DFT results

transition-state theory on rev-vdW-DF2//r2SCAN+rVV10 run on m-ZrO2(-111) hydroxylated with 4.5 bridging OH nm⁻², reaction O-H* + Ru(tmm)(CO)3 → O-Ru(CO)3(tmm·H)* (Ru(tmm)(CO)3 = tricarbonyl(trimethylenemethane)ruthenium) at a full inhibitor layer of aniline (bound by aniline + OH* → C6H6N* + H2O; 2.3 per nm²), 10 Pa gas pressure, 1.33 nm² cell (remark: not checked against measurements; from a constrained structure, not a true saddle; the product can fall back, so it assumes a further step that takes 1 s; the true top may be higher; with estimated vibrations) finished: log₁₀ of the net reaction rate per surface site (s⁻¹) at 150 °C, side reactions ignored = -17.9, log₁₀ of the net reaction rate per surface site (s⁻¹) at 250 °C, side reactions ignored = -17.1, log₁₀ of the net reaction rate per surface site (s⁻¹) at 350 °C, side reactions ignored = -16.5
transition-state theory on optB88-vdW//r2SCAN+rVV10 run on amorphous SiO2 with 4.1 OH per nm², reaction O-[C3H9Si]* + ZnEt2 → O-ZnEt* + [C3H9Si]Et (ZnEt2 = diethylzinc) at a full inhibitor layer of (dimethylamino)trimethylsilane (bound by SiMe3(NMe2) + H* → SiC3H9* + C2H7N; 2.8 per nm²), less one molecule per cell,, 1.45 nm² cell, gas at 10 Pa (remark: not checked against measurements; one patch of a glass that a learned potential made; the slab has a lower form; with estimated vibrations) finished: log₁₀ of the net reaction rate per surface site (s⁻¹) at 150 °C, side reactions ignored = -19.4, log₁₀ of the net reaction rate per surface site (s⁻¹) at 250 °C, side reactions ignored = -15.8, log₁₀ of the net reaction rate per surface site (s⁻¹) at 350 °C, side reactions ignored = -13.4
transition-state theory on ωB97M-V//r2SCAN+rVV10 run on a-MoO3 with 4.1 OH/nm² (Mo native oxide model), reaction OH* + H2 → H* + H2O, 10 Pa gas pressure, 1.46 nm² cell (remark: r2SCAN+rVV10 missed its lab check on barriers; a higher saddle may lie on the way; a lower path may exist; one patch of a glass that a learned potential made; other bonds change too) finished: log₁₀ of the net reaction rate per surface site (s⁻¹) at 150 °C, side reactions ignored = -18.0, log₁₀ of the net reaction rate per surface site (s⁻¹) at 250 °C, side reactions ignored = -13.3, log₁₀ of the net reaction rate per surface site (s⁻¹) at 350 °C, side reactions ignored = -10.2, log₁₀ of the net reaction rate per surface site (s⁻¹) at 450 °C, side reactions ignored = -8.1
transition-state theory on r2SCAN+rVV10 run on clean (111) surface of copper, reaction [I]* + HfCl4 → Cl* + [I]HfCl3 at a full inhibitor layer of iodoethane (bound by EtI → C2H5* + I*; 2.7 per nm²), 10 Pa gas pressure, 1.48 nm² cell (remark: not checked against measurements; from a constrained structure, not a true saddle; the products lie above the transition state; the top may be a constrained point on the way into the layer; with estimated vibrations) finished: log₁₀ of the net reaction rate per surface site (s⁻¹) at 150 °C, side reactions ignored = -7.3, log₁₀ of the net reaction rate per surface site (s⁻¹) at 250 °C, side reactions ignored = -5.0, log₁₀ of the net reaction rate per surface site (s⁻¹) at 350 °C, side reactions ignored = -3.5
transition-state theory on optB88-vdW//r2SCAN+rVV10 run on clean (0001) surface of ruthenium, reaction Ti(NMe2)4 → Ti(NMe2)3* + NMe2* (Ti(NMe2)4 = tetrakis(dimethylamido)titanium) at a full inhibitor layer of butanethiol (bound by BuSH → C4H9S* + ½ H2; 5.7 per nm²), less one molecule per cell,, 10 Pa gas pressure, 1.57 nm² cell (remark: not checked against measurements; from a constrained structure, not a true saddle; the final products' energy is unknown; with estimated vibrations) finished: log₁₀ of the net reaction rate per surface site (s⁻¹) at 150 °C, side reactions ignored = -55.4, log₁₀ of the net reaction rate per surface site (s⁻¹) at 250 °C, side reactions ignored = -46.2, log₁₀ of the net reaction rate per surface site (s⁻¹) at 350 °C, side reactions ignored = -39.8
transition-state theory on ωB97M-V//r2SCAN+rVV10 run on amorphous Si3N4 with 4.3 NH2 and 4.3 NH per nm², reaction N-H* + Si2Cl6 → N-SiCl3* + SiHCl3, 1.16 nm² cell, gas at 10 Pa (remark: r2SCAN+rVV10 missed its lab check on sticking probabilities; a higher saddle may lie on the way; includes a surface proton's move; its edge-sharing tetrahedra may be unusually reactive; one patch of a glass that a learned potential made; the slab has a lower form; with estimated vibrations) finished: log₁₀ of the net reaction rate per surface site (s⁻¹) at 150 °C, side reactions ignored = 3.2, log₁₀ of the net reaction rate per surface site (s⁻¹) at 250 °C, side reactions ignored = 2.5, log₁₀ of the net reaction rate per surface site (s⁻¹) at 350 °C, side reactions ignored = 1.8, log₁₀ of the net reaction rate per surface site (s⁻¹) at 450 °C, side reactions ignored = 1.3
transition-state theory on r2SCAN+rVV10 run on a-Al2O3 slab with 7.2 surface OH per nm², reaction PCl3 → PCl2* + Cl*, 10 Pa gas pressure, 1.11 nm² cell (remark: this method missed its lab check on sticking probabilities; a lower path may exist; includes a surface proton's move; one patch of a glass that a learned potential made; other bonds change too; the product can fall back, so it assumes a further step that takes 1 s; the slab has a lower form; with estimated vibrations) finished: log₁₀ of the net reaction rate per surface site (s⁻¹) at 150 °C, side reactions ignored = -6.0, log₁₀ of the net reaction rate per surface site (s⁻¹) at 250 °C, side reactions ignored = -5.1, log₁₀ of the net reaction rate per surface site (s⁻¹) at 350 °C, side reactions ignored = -4.8, log₁₀ of the net reaction rate per surface site (s⁻¹) at 450 °C, side reactions ignored = -5.8
transition-state theory on r2SCAN+rVV10 run on a-HfO2 slab with 6.7 surface OH per nm², reaction O-H* + Hf(NMe2)4 → O-Hf(NMe2)3* + HNMe2 (Hf(NMe2)4 = tetrakis(dimethylamido)hafnium) at a full inhibitor layer of methoxytrimethylsilane (bound by SiMe3(OMe) + H* → SiC3H9* + CH4O; 2.5 per nm²), 10 Pa gas pressure, 1.19 nm² cell (remark: not checked against measurements; a surface atom is drawn up, over an unknown barrier; one patch of a glass that a learned potential made; the top may be a constrained point on the way into the layer; with estimated vibrations) finished: log₁₀ of the net reaction rate per surface site (s⁻¹) at 150 °C, side reactions ignored = -14.3, log₁₀ of the net reaction rate per surface site (s⁻¹) at 250 °C, side reactions ignored = -12.6, log₁₀ of the net reaction rate per surface site (s⁻¹) at 350 °C, side reactions ignored = -11.4
transition-state theory on r2SCAN+rVV10 run on clean TiN(100), reaction MoF6 → MoF6* (between the inhibitors) at a full inhibitor layer of aniline (bound by aniline → C6H6N* + ½ H2; 4.5 per nm²), 10 Pa gas pressure, 1.78 nm² cell (remark: not checked against measurements; from a constrained structure, not a true saddle; the adsorbed precursor is ionized, so this holds only at about one per cell; the top may be a constrained point on the way into the layer; with estimated vibrations) finished: log₁₀ of the net reaction rate per surface site (s⁻¹) at 250 °C, side reactions ignored = -3.8, log₁₀ of the net reaction rate per surface site (s⁻¹) at 400 °C, side reactions ignored = -2.8, log₁₀ of the net reaction rate per surface site (s⁻¹) at 550 °C, side reactions ignored = -2.1
transition-state theory on rev-vdW-DF2//r2SCAN+rVV10 run on clean (110) surface of molybdenum, reaction [C4H9S]* + Mo(PhEt)2 → [C4H9S]Mo(PhEt)* + PhEt (Mo(PhEt)2 = bis(ethylbenzene)molybdenum) at a full inhibitor layer of butanethiol (bound by BuSH → C4H9S* + ½ H2; 5.9 per nm²), 10 Pa gas pressure, 1.54 nm² cell (remark: not checked against measurements; a structure isn't fully relaxed; from a constrained structure, not a true saddle; its electronic state is in doubt; the final products' energy is unknown; with estimated vibrations) finished: log₁₀ of the net reaction rate per surface site (s⁻¹) at 150 °C, side reactions ignored = -95.3, log₁₀ of the net reaction rate per surface site (s⁻¹) at 250 °C, side reactions ignored = -77.5, log₁₀ of the net reaction rate per surface site (s⁻¹) at 350 °C, side reactions ignored = -65.4
transition-state theory on HSE06-D3(BJ)//r2SCAN+rVV10 run on amorphous WO3 with 4.1 OH per nm² (a model of tungsten's native oxide), reaction HfCp2Cl2 → Hf(C5H5)2Cl* + Cl* (HfCp2Cl2 = dichlorobis(cyclopentadienyl)hafnium), 1.46 nm² cell, gas at 10 Pa (remark: r2SCAN+rVV10 missed its lab check on sticking probabilities; a lower path may exist; one patch of a glass that a learned potential made; the product can fall back, so it assumes a further step that takes 1 s; with estimated vibrations) finished: log₁₀ of the net reaction rate per surface site (s⁻¹) at 150 °C, side reactions ignored = -2.5, log₁₀ of the net reaction rate per surface site (s⁻¹) at 250 °C, side reactions ignored = -4.8, log₁₀ of the net reaction rate per surface site (s⁻¹) at 350 °C, side reactions ignored = -6.5, log₁₀ of the net reaction rate per surface site (s⁻¹) at 450 °C, side reactions ignored = -7.7
transition-state theory on rev-vdW-DF2//r2SCAN+rVV10 run on clean (110) surface of tungsten, reaction HfI4 → HfI3* + I* at a full inhibitor layer of butylphosphonic acid (bound by BuPO3H2 → PC4H10O3* + ½ H2; 5.4 per nm²), less one molecule per cell,, 10 Pa gas pressure, 1.48 nm² cell (remark: not checked against measurements; from a constrained structure, not a true saddle; the inhibitors move aside, over an unknown barrier; the product can fall back, so it assumes a further step that takes 1 s; the reference layer relaxed to a lower form; the top may be a constrained point on the way into the layer; with estimated vibrations) finished: log₁₀ of the net reaction rate per surface site (s⁻¹) at 150 °C, side reactions ignored = -23.8, log₁₀ of the net reaction rate per surface site (s⁻¹) at 250 °C, side reactions ignored = -22.0, log₁₀ of the net reaction rate per surface site (s⁻¹) at 350 °C, side reactions ignored = -20.8